{"formula": "GaInS3TeZn", "sg": "No. 1", "xc": "r2SCAN and r2SCAN+rVV10", "clamped-ion dielectric permittivity ε(∞)": 6.31, "ionic contribution to the dielectric constant": 3.39, "refractive index": 2.51, "double refraction": 0.060, "reflectance R (hν < Eg)": 0.185, "electronic contribution to the polarizability [Å³ per formula unit]": 26.5}
{"formula": "LaO8V2Y", "sg": "No. 119", "xc": "r2SCAN", "clamped-ion dielectric permittivity ε(∞)": 3.95, "ionic contribution to the dielectric constant": 8.05, "refractive index": 1.99, "double refraction": 0.196, "reflectance R (hν < Eg)": 0.109, "electronic contribution to the polarizability [Å³ per formula unit]": 20.2}
{"formula": "BCaN3Sr2", "sg": "No. 123", "xc": "HSE06", "clamped-ion dielectric permittivity ε(∞)": 4.67, "refractive index": 2.16, "double refraction": 0.382, "reflectance R (hν < Eg)": 0.135, "electronic contribution to the polarizability [Å³ per formula unit]": 15.2}
{"formula": "F5K2Ti", "sg": "No. 62", "xc": "r2SCAN+U and HSE06", "clamped-ion dielectric permittivity ε(∞)": 2.09, "ionic contribution to the dielectric constant": 5.49, "refractive index": 1.45, "double refraction": 0.011, "reflectance R (hν < Eg)": 0.033, "electronic contribution to the polarizability [Å³ per formula unit]": 7.72}
{"formula": "LiSbS2", "sg": "C2/c", "xc": "r2SCAN", "clamped-ion dielectric permittivity ε(∞)": 9.32, "ionic contribution to the dielectric constant": 67.0, "refractive index": 3.05, "double refraction": 0.610, "reflectance R (hν < Eg)": 0.257, "electronic contribution to the polarizability [Å³ per formula unit]": 15.1}
{"formula": "MgP2", "sg": "No. 33", "xc": "HSE06", "clamped-ion dielectric permittivity ε(∞)": 6.45, "refractive index": 2.54, "double refraction": 0.275, "reflectance R (hν < Eg)": 0.189, "electronic contribution to the polarizability [Å³ per formula unit]": 10.7}
{"formula": "O4WZn2", "sg": "No. 15", "xc": "HSE06", "clamped-ion dielectric permittivity ε(∞)": 5.87, "refractive index": 2.42, "double refraction": 0.235, "reflectance R (hν < Eg)": 0.173, "electronic contribution to the polarizability [Å³ per formula unit]": 13.8}
{"formula": "Ca7N9NbSi2", "sg": "No. 11", "xc": "r2SCAN", "clamped-ion dielectric permittivity ε(∞)": 5.26, "ionic contribution to the dielectric constant": 16.5, "refractive index": 2.29, "double refraction": 0.085, "reflectance R (hν < Eg)": 0.154, "electronic contribution to the polarizability [Å³ per formula unit]": 37.3}
{"formula": "H3NaO6Se2", "sg": "No. 14", "xc": "HSE06", "clamped-ion dielectric permittivity ε(∞)": 2.69, "refractive index": 1.64, "double refraction": 0.068, "reflectance R (hν < Eg)": 0.059, "electronic contribution to the polarizability [Å³ per formula unit]": 12.3}
{"formula": "MgZnSeS", "sg": "P3m1", "xc": "HSE06", "clamped-ion dielectric permittivity ε(∞)": 4.77, "refractive index": 2.18, "double refraction": 0.036, "reflectance R (hν < Eg)": 0.138, "electronic contribution to the polarizability [Å³ per formula unit]": 12.1}
{"formula": "O5SiSnSr", "sg": "No. 15", "xc": "r2SCAN", "clamped-ion dielectric permittivity ε(∞)": 3.22, "ionic contribution to the dielectric constant": 8.89, "refractive index": 1.79, "double refraction": 0.046, "reflectance R (hν < Eg)": 0.081, "electronic contribution to the polarizability [Å³ per formula unit]": 10.5}
{"formula": "mullite-type GdMn2O5", "xc": "r2SCAN+U and HSE06", "clamped-ion dielectric permittivity ε(∞)": 5.34, "ionic contribution to the dielectric constant": 8.44, "refractive index": 2.31, "double refraction": 0.300, "reflectance R (hν < Eg)": 0.157, "electronic contribution to the polarizability [Å³ per formula unit]": 12.7}
{"formula": "CuMnO10Te4", "sg": "No. 133", "xc": "HSE06", "clamped-ion dielectric permittivity ε(∞)": 3.96, "refractive index": 1.99, "double refraction": 0.259, "reflectance R (hν < Eg)": 0.110, "electronic contribution to the polarizability [Å³ per formula unit]": 29.2}
{"formula": "K2PbNi(NO2)6", "sg": "Fm-3", "xc": "r2SCAN+U and HSE06", "clamped-ion dielectric permittivity ε(∞)": 2.83, "ionic contribution to the dielectric constant": 5.62, "refractive index": 1.68, "double refraction": 0.000, "reflectance R (hν < Eg)": 0.065, "electronic contribution to the polarizability [Å³ per formula unit]": 26.6}
{"formula": "Li2O2", "sg": "No. 189", "xc": "r2SCAN", "clamped-ion dielectric permittivity ε(∞)": 2.74, "ionic contribution to the dielectric constant": 5.62, "refractive index": 1.66, "double refraction": 0.306, "reflectance R (hν < Eg)": 0.061, "electronic contribution to the polarizability [Å³ per formula unit]": 2.82}
{"formula": "cubic BAs", "sg": "F-43m", "xc": "r2SCAN", "clamped-ion dielectric permittivity ε(∞)": 9.32, "ionic contribution to the dielectric constant": 0.05, "refractive index": 3.05, "double refraction": 0.000, "reflectance R (hν < Eg)": 0.257, "electronic contribution to the polarizability [Å³ per formula unit]": 4.80, "experimental value": "refractive index 3.29 (zincblende, 298 K)"}
{"formula": "CoO14S2Tb2Te2", "sg": "No. 2", "xc": "r2SCAN+U and HSE06", "clamped-ion dielectric permittivity ε(∞)": 3.18, "ionic contribution to the dielectric constant": 5.24, "refractive index": 1.78, "double refraction": 0.101, "reflectance R (hν < Eg)": 0.079, "electronic contribution to the polarizability [Å³ per formula unit]": 28.9}
{"formula": "Ba(OH)Br·2H2O", "sg": "No. 129", "xc": "HSE06", "clamped-ion dielectric permittivity ε(∞)": 2.83, "refractive index": 1.68, "double refraction": 0.052, "reflectance R (hν < Eg)": 0.065, "electronic contribution to the polarizability [Å³ per formula unit]": 10.8}
{"formula": "Ba4Ga2O7", "sg": "No. 14", "xc": "HSE06", "clamped-ion dielectric permittivity ε(∞)": 3.50, "refractive index": 1.87, "double refraction": 0.020, "reflectance R (hν < Eg)": 0.092, "electronic contribution to the polarizability [Å³ per formula unit]": 24.7}
{"formula": "Ag2GeHgS2Te2", "sg": "No. 42", "xc": "HSE06", "clamped-ion dielectric permittivity ε(∞)": 8.75, "refractive index": 2.96, "double refraction": 0.409, "reflectance R (hν < Eg)": 0.245, "electronic contribution to the polarizability [Å³ per formula unit]": 37.3}
{"formula": "Ca2CuO8Rh3", "sg": "No. 8", "xc": "HSE06", "clamped-ion dielectric permittivity ε(∞)": 7.47, "refractive index": 2.73, "double refraction": 1.374, "reflectance R (hν < Eg)": 0.216, "electronic contribution to the polarizability [Å³ per formula unit]": 28.9}
{"formula": "HgBeTe2", "sg": "Pna21", "xc": "r2SCAN and r2SCAN+rVV10", "clamped-ion dielectric permittivity ε(∞)": 9.19, "ionic contribution to the dielectric constant": 4.44, "refractive index": 3.03, "double refraction": 0.143, "reflectance R (hν < Eg)": 0.254, "electronic contribution to the polarizability [Å³ per formula unit]": 19.4}
{"formula": "Ba9O24Sc2Si6", "sg": "No. 148", "xc": "HSE06", "clamped-ion dielectric permittivity ε(∞)": 3.21, "refractive index": 1.79, "double refraction": 0.011, "reflectance R (hν < Eg)": 0.081, "electronic contribution to the polarizability [Å³ per formula unit]": 62.8}
{"formula": "AsGeP", "sg": "No. 5", "xc": "r2SCAN and r2SCAN+rVV10", "clamped-ion dielectric permittivity ε(∞)": 8.82, "ionic contribution to the dielectric constant": 0.75, "refractive index": 2.97, "double refraction": 0.225, "reflectance R (hν < Eg)": 0.246, "electronic contribution to the polarizability [Å³ per formula unit]": 13.1}
{"formula": "CoCuO7P2", "sg": "No. 1", "xc": "HSE06", "clamped-ion dielectric permittivity ε(∞)": 3.11, "refractive index": 1.76, "double refraction": 0.087, "reflectance R (hν < Eg)": 0.076, "electronic contribution to the polarizability [Å³ per formula unit]": 11.9}
{"formula": "CoCrO6Y2", "sg": "No. 14", "xc": "HSE06", "clamped-ion dielectric permittivity ε(∞)": 5.05, "refractive index": 2.25, "double refraction": 0.038, "reflectance R (hν < Eg)": 0.147, "electronic contribution to the polarizability [Å³ per formula unit]": 14.6}
{"formula": "Se3SnSr2", "sg": "No. 71", "xc": "HSE06", "clamped-ion dielectric permittivity ε(∞)": 7.92, "refractive index": 2.81, "double refraction": 0.663, "reflectance R (hν < Eg)": 0.226, "electronic contribution to the polarizability [Å³ per formula unit]": 29.4}
{"formula": "K2MnV2O7", "sg": "P-421m", "xc": "HSE06", "clamped-ion dielectric permittivity ε(∞)": 2.89, "refractive index": 1.70, "double refraction": 0.158, "reflectance R (hν < Eg)": 0.067, "electronic contribution to the polarizability [Å³ per formula unit]": 18.9}
{"formula": "CsCoO2", "sg": "Cmce", "xc": "r2SCAN+U and HSE06", "remark": "has imaginary modes", "clamped-ion dielectric permittivity ε(∞)": 4.03, "ionic contribution to the dielectric constant": 6.22, "refractive index": 2.01, "double refraction": 0.364, "reflectance R (hν < Eg)": 0.112, "electronic contribution to the polarizability [Å³ per formula unit]": 9.28}
{"formula": "CdCl2-type NiO2", "xc": "r2SCAN+U and r2SCAN+U+rVV10", "clamped-ion dielectric permittivity ε(∞)": 9.44, "ionic contribution to the dielectric constant": 2.85, "refractive index": 3.07, "double refraction": 1.515, "reflectance R (hν < Eg)": 0.259, "electronic contribution to the polarizability [Å³ per formula unit]": 5.13}
{"formula": "Sr4GeN4", "sg": "C2/c", "xc": "HSE06", "clamped-ion dielectric permittivity ε(∞)": 5.31, "refractive index": 2.30, "double refraction": 0.060, "reflectance R (hν < Eg)": 0.156, "electronic contribution to the polarizability [Å³ per formula unit]": 23.0}
{"formula": "F3Nb2O2", "sg": "No. 15", "xc": "HSE06", "clamped-ion dielectric permittivity ε(∞)": 5.54, "refractive index": 2.35, "double refraction": 0.640, "reflectance R (hν < Eg)": 0.163, "electronic contribution to the polarizability [Å³ per formula unit]": 13.0}